Calculated properties

According to r2SCAN+rVV10, the etch step (*Ge)SiF3 + HF(g) + H2O(g) → *GeH + H2O(g) + SiF4(g) (HF breaking the last Si-Ge back bond, with H2O as the proton's relay) on H-terminated Ge(111) (one H per surface Ge atom) (periodic slab with a lateral area of 1.25 nm²) (remark: this method missed its lab check on barriers; other bonds change too) has an activation energy from the adsorbed state of 1.00 eV, a transition state energy E_TS referenced to the free reactants of 0.14 eV and a ΔE‡_rev (adsorbed products → TS) of 1.71 eV.

According to HSE06-D3(BJ)//r2SCAN+rVV10, the reaction AsH2C(CH3)3(g) + Cl* → AsHC(CH3)3* + HCl(g) (exchange with a surface group; the molecule's H atom bonds to the surface group's Cl atom, and the rest of the molecule stays on the surface) at a surface Ga atom on otherwise uncovered (110) surface of GaSb (H adsorbed on a neighbouring Sb atom, 1.58 nm² slab cell) (remark: not checked against measurements) has an activation energy from the adsorbed state of 1.24 eV, a relative energy of the transition state (zero = separated reactants) of -0.24 eV, a ΔE‡_rev (adsorbed products) of 0.10 eV and an overall kinetic barrier for reaction and desorption (largest cumulative climb between any state and a later one) of 1.72 eV.

At the r2SCAN+rVV10 level, the reaction O-H* + AlEt3 → O-AlEt2* + C2H6 (first ligand exchange) on hydroxylated monoclinic ZrO2(-111), with 4.5 bridging OH per nm² (1.33 nm² cell) (remark: this method missed its lab check on barriers) shows an activation energy from the adsorbed state of 0.53 eV, a transition state energy E_TS referenced to the non-interacting reactants of -1.70 eV and a ΔE‡_rev (adsorbed products → TS) of 1.97 eV.

At the HSE06-D3(BJ)//r2SCAN+rVV10 with a ωB97M-V cluster correction level, the reaction O-WF5* + H2S → O-WF4(SH)* + HF (co-reactant's ligand exchange; following O-H* + WF6 → O-WF5* + HF; the grafted W is bonded to one O of the surface) on hydroxylated α-cristobalite SiO₂(101) (single silanols, 4.9 OH/nm²) (periodic cell with a 1.63 nm² cross section) (remark: r2SCAN+rVV10 missed its lab check on barriers; a higher saddle may lie on the way) shows an activation energy from the adsorbed state of 1.23 eV, a transition state energy E_TS referenced to the non-interacting reactants of 0.83 eV, a ΔE‡_rev (adsorbed products → TS) of 0.54 eV and an overall kinetic barrier (largest E_later − E_earlier over all pairs of states, counting desorption) of 1.23 eV.

According to r2SCAN+rVV10, the etch step H(g) → H (on the site's own C), with the surface's Si-C (the named bond) parted, which frees CH4 (the first reaction of H• near the C-Si back bond of (*Si)CH3; once the site has reacted with 2 H2) on 4H-SiC(000-1), with one H on each top C atom (0.98 nm² cell) (remark: this method missed its lab check on barriers; another bond may react more easily; on the hexagonally stacked one of this polytype's two terraces; semilocal DFT tends to lower or remove radicals' barriers) has an activation energy from the adsorbed state of 0.25 eV, a transition state energy E_TS referenced to the free reactants of 0.16 eV, a ΔE‡_rev of 2.93 eV and an overall activation energy (maximum energy increase from any state to any subsequent state) of 0.25 eV.

At the r2SCAN+rVV10 level, the reaction O-H* + TiCl4 → O-TiCl3* + HCl (first ligand exchange) on TiN(111) with a complete O monolayer in place of the next N and H on 33% of the O sites (0.93 nm² slab cell) (remark: this method missed its lab check on barriers; a structure isn't fully relaxed) shows an activation energy from the adsorbed state of 0.55 eV, a relative energy of the transition state (zero = separated reactants) of -0.36 eV, a ΔE‡_rev (adsorbed products) of 0.32 eV and an overall kinetic barrier for reaction and desorption (largest cumulative climb between any state and a later one) of 0.63 eV.

According to RPBE//r2SCAN+rVV10, the reaction O-H* + Sn(tBu)(NMe2)3 → O-Sn(tBu)(NMe2)2* + HNMe2 (first ligand exchange) on hydroxylated α-Al2O3(0001), with 15.3 bridging OH per nm² (1.37 nm² cell) (remark: r2SCAN+rVV10 missed its lab check on barriers; a lower path may exist) has an activation energy from the adsorbed state of 1.38 eV, a transition state energy E_TS referenced to the non-interacting reactants of 2.19 eV and a ΔE‡_rev (adsorbed products → TS) of 0.01 eV.

According to HSE06-D3(BJ)//r2SCAN+rVV10 with a ωB97M-V cluster correction, the etch step (*N)Si(OH)3 + H2O(g) + H2O(g) → *NH + H2O(g) + Si(OH)4(g) (H2O breaking the last Si-N back bond, with a second H2O as the proton's relay; once the site has reacted with 2 H2O) on β-Si₃N₄(0001) surface with 6.0 NH₂ groups and 6.0 NH groups per nm² (periodic slab with a lateral area of 1.50 nm²) (remark: r2SCAN+rVV10 missed its lab check on barriers) has an activation energy from the adsorbed state of 1.90 eV, a transition state energy E_TS referenced to the free reactants of 0.75 eV and a ΔE‡_rev (adsorbed products → TS) of 2.25 eV.